Task: estimate the mBEEF result for BiFrBr6 [R-3, no. 148] (+1.5% (11-20) biaxial strain).
Answer: energy relative to the unstrained cell 0.450 meV/atom and mean in-plane stress, positive in tension 0.224 GPa

Task: estimate the AM05 result for rutile GeO2 [P42/mnm] (+1% uniaxial strain along [001]).
Answer: energy relative to the unstrained cell 1.140 meV/atom and uniaxial stress, positive in tension 3.988 GPa

Task: estimate the N12 result for InGa5As3Sb3 [P3m1] (+1.6% biaxial strain in the (0001) plane).
Answer: energy relative to the unstrained cell 4.695 meV/atom and mean in-plane stress, positive in tension 1.847 GPa

Q: What does PET-OMat-S (machine-learned potential) give for Cu3SbS4 [P-43m, no. 215] (uniaxial [111] strain of +2.4%)?
A: The energy relative to the unstrained cell is 2.762 meV/atom and the uniaxial stress, positive in tension is 1.869 GPa.

Task: estimate the DFT (r2SCAN) result for GaKSe2 [C2/c, no. 15] (+1.6% (001) biaxial strain).
Answer: energy relative to the unstrained cell 1.211 meV/atom and mean in-plane stress, positive in tension 0.382 GPa

Q: What does SevenNet-l3i5+D3(BJ) (machine-learned potential) give for Mg2Hg2Se3Te [P3m1] (+2% biaxial strain in the (0001) plane)?
A: The energy relative to the unstrained cell is 5.054 meV/atom and the mean in-plane stress, positive in tension is 1.359 GPa.

Task: estimate the DFT (PBEsol) result for Cd5SSeTe3 [R3m, no. 160] (uniaxial [0001] strain of -0.8%).
Answer: energy relative to the unstrained cell 0.342 meV/atom and uniaxial stress, positive in tension -0.441 GPa

Task: estimate the DFT (r2SCAN) result for K2NiF4-type ZrBa2O4 (uniaxial [100] strain of +2%).
Answer: energy relative to the unstrained cell 3.727 meV/atom and uniaxial stress, positive in tension 3.629 GPa

Task: estimate the PET-MAD-S 1.6 (machine-learned potential) result for lithium oxide (Li2O) [Fm-3m, no. 225] (uniaxial [001] strain of -1%).
Answer: energy relative to the unstrained cell 0.551 meV/atom and uniaxial stress, positive in tension -2.280 GPa

Q: What does DFT (PBEsol) give for wurtzite-kesterite copper zinc silicon sulfide (+1.2% (100) biaxial strain)?
A: The energy relative to the unstrained cell is 2.144 meV/atom and the mean in-plane stress, positive in tension is 1.617 GPa.

Q: What does MACE-MPA-0 (machine-learned potential) give for ZnAgAsO4 [I-4, no. 82] (+1.5% (001) biaxial strain)?
A: The energy relative to the unstrained cell is 1.588 meV/atom and the mean in-plane stress, positive in tension is 1.068 GPa.

Q: What does DFT (PBEsol) give for In4BiSb3 [P-43m] (+2.4% uniaxial strain along [001], other dimensions held)?
A: The energy relative to the unstrained cell is 3.359 meV/atom and the uniaxial stress, positive in tension is 1.286 GPa.

Q: What does DFT (PBEsol) give for ordered Mg0.2Cd0.8Te [I-4m2, no. 119] (-2% (001) biaxial strain)?
A: The energy relative to the unstrained cell is 3.459 meV/atom and the mean in-plane stress, positive in tension is -0.828 GPa.

Task: estimate the CHGNet 0.3.0 (machine-learned potential) result for Ag5Sr [P6/mmm, no. 191] (+1.5% (11-20) biaxial strain).
Answer: energy relative to the unstrained cell 1.911 meV/atom and mean in-plane stress, positive in tension 0.953 GPa

Q: What does DFT (PBEsol) give for AlBAs2 [R3m, no. 160] (uniaxial ε_[1-100] = -3%, ε_⊥ = 0)?
A: The energy relative to the unstrained cell is 8.969 meV/atom and the uniaxial stress, positive in tension is -5.298 GPa.

Task: estimate the DFT (r2SCAN) result for ordered AlSb0.5As0.5 [P4/mmm, no. 123] (uniaxial [110] strain of +2.4%) (remark: doubtful).
Answer: energy relative to the unstrained cell 3.709 meV/atom

Task: estimate the DFT (r2SCAN) result for chalcostibite copper antimony disulfide (uniaxial ε_[010] = -2.4%, ε_⊥ = 0).
Answer: energy relative to the unstrained cell 4.056 meV/atom and uniaxial stress, positive in tension -2.645 GPa

Q: What does r²SCAN+D4 give for strontium selenate (SrSeO4) [I41/a, no. 88] (-2.25% (001) biaxial strain)?
A: The energy relative to the unstrained cell is 7.195 meV/atom and the mean in-plane stress, positive in tension is -3.860 GPa.

Task: estimate the DFT (r2SCAN) result for ordered Sn0.25Si0.75 [P3m1, no. 156] (+0.75% (0001) biaxial strain).
Answer: energy relative to the unstrained cell 1.551 meV/atom and mean in-plane stress, positive in tension 1.372 GPa

Task: estimate the PET-OMAD-S (machine-learned potential) result for cobalt carbodiimide (CoCN2) [P63/mmc, no. 194] (-2% (0001) biaxial strain).
Answer: energy relative to the unstrained cell 4.333 meV/atom and mean in-plane stress, positive in tension -4.173 GPa

Task: estimate the hybrid DFT (HSE06) result for PbSnSSe [P2/m] (-1% uniaxial strain along [100]).
Answer: energy relative to the unstrained cell 1.051 meV/atom and uniaxial stress, positive in tension -1.341 GPa

Q: What does rev-vdW-DF2 give for Al2In2As3Sb [R3m, no. 160] (uniaxial [1-100] strain of +3%)?
A: The energy relative to the unstrained cell is 4.841 meV/atom and the uniaxial stress, positive in tension is 2.004 GPa.

Task: estimate the BEEF-vdW result for RbCl2F [P4/mmm] (+1% uniaxial strain along [100]).
Answer: energy relative to the unstrained cell 0.143 meV/atom and uniaxial stress, positive in tension 0.243 GPa

Q: What does DFT (PBEsol) give for M'-yttrium tantalate (-2% (100) biaxial strain)?
A: The energy relative to the unstrained cell is 8.731 meV/atom and the mean in-plane stress, positive in tension is -5.942 GPa.

Task: estimate the DFT (r2SCAN) result for Ga4Zn2InMgBa2 [C222, no. 21] (-0.5% (001) biaxial strain).
Answer: energy relative to the unstrained cell 0.379 meV/atom and mean in-plane stress, positive in tension -0.519 GPa

Q: What does AM05 give for CdSr2Sb2 [Cmc21, no. 36] (uniaxial [001] strain of +0.5%)?
A: The energy relative to the unstrained cell is 0.026 meV/atom and the uniaxial stress, positive in tension is 0.113 GPa.

Task: estimate the DFT (r2SCAN) result for SnGe6Si [I-4] (+3% biaxial strain in the (001) plane, other dimensions held).
Answer: energy relative to the unstrained cell 20.11 meV/atom and mean in-plane stress, positive in tension 4.183 GPa

Q: What does DFT (r2SCAN) give for lithium niobite (LiNbO2) (uniaxial ε_[11-20] = +3%, ε_⊥ = 0)?
A: The energy relative to the unstrained cell is 10.94 meV/atom and the uniaxial stress, positive in tension is 12.42 GPa.

Q: What does r²SCAN+D3(BJ)-ATM give for AgLaOSe [P4/nmm, no. 129] (uniaxial [001] strain of +1%)?
A: The energy relative to the unstrained cell is 0.385 meV/atom and the uniaxial stress, positive in tension is 0.628 GPa.

Task: estimate the DFT (PBEsol) result for SiGeO4 [Cc] (+1.6% biaxial strain in the (001) plane).
Answer: energy relative to the unstrained cell 1.582 meV/atom and mean in-plane stress, positive in tension 1.011 GPa

Q: What does SevenNet-l3i5+D3(BJ) (machine-learned potential) give for RbK3Zn2As2H2 [Pm] (-1.2% uniaxial strain along [001])?
A: The energy relative to the unstrained cell is 0.102 meV/atom and the uniaxial stress, positive in tension is -0.103 GPa.

Task: estimate the DFT (r2SCAN) result for ZnCd2BeS4 [R3m, no. 160] (uniaxial ε_[11-20] = +2.4%, ε_⊥ = 0).
Answer: energy relative to the unstrained cell 3.448 meV/atom and uniaxial stress, positive in tension 2.134 GPa